{"formula": "Ni5O4(AsO4)2", "sg": "C2", "xc": "r²SCAN+U", "bulk modulus [GPa]": 113}
{"formula": "CoMo", "sg": "No. 123", "xc": "r²SCAN", "bulk modulus [GPa]": 223}
{"formula": "Al8Mn4Nb", "sg": "No. 139", "xc": "r²SCAN", "bulk modulus [GPa]": 111}
{"formula": "TiSrF6", "sg": "No. 166", "xc": "r²SCAN", "bulk modulus [GPa]": 68}